Calculated properties

an antiparallel bilayer of GaSe in AbbA CbbC stacking, sites lettered from the bottom, anions in capitals by r2SCAN+rVV10 (remark: not checked against measurements) → energy relative to AbbA BaaB stacking 2.03 meV per unit cell
an antiparallel bilayer of InSe in AbbA AccA stacking, sites lettered from the bottom, anions in capitals by rev-vdW-DF2 (remark: not checked against measurements; sensitive to the choice of valence shells) → energy relative to AbbA BaaB stacking 83.99 meV per unit cell, interlayer spacing between the facing atomic planes 3.766 Å
antiparallel bilayer of GaS in AbbA CbbC stacking, stacking listed bottom to top, anions in uppercase by r2SCAN+rVV10 (remark: not checked against measurements) → energy relative to AbbA BaaB stacking 3.39 meV per unit cell
antiparallel bilayer of GaSe-type AlTe on InSe in AbbA AccA stacking, stacking written from the bottom layer up, anion sites capitalized, lattice mismatch fully accommodated by strain by rev-vdW-DF2 (remark: not checked against measurements; sensitive to the choice of valence shells) → energy relative to AbbA BaaB stacking 83.17 meV per unit cell, interlayer spacing between the facing atomic planes 3.970 Å